First-principles data

[transition-state theory on r²SCAN+rVV10] OH-terminated amorphous SiO2 (4.1 OH nm⁻²), reaction Ru(chd)(CO)3 → Ru(chd)(CO)2* + CO (Ru(chd)(CO)3 = tricarbonyl(1,3-cyclohexadiene)ruthenium), 1.45 nm² cell, gas at 10 Pa (remark: this method missed its lab check on sticking probabilities; a lower path may exist; one patch of a glass that a learned potential made; the slab has a lower form; with estimated vibrations): Arrhenius activation energy of the reaction from the adsorbed state (250 °C) = 1.82 eV, log10 of the prefactor of the reaction from the adsorbed state in s⁻¹ (250 °C) = 14.9, log10 of the rate constant of the reaction from the adsorbed state in s⁻¹ (250 °C) = -2.6, log10 of the reverse rate constant in s⁻¹ (250 °C) = 11.7, log10 of the reaction probability per collision (250 °C) = -13.5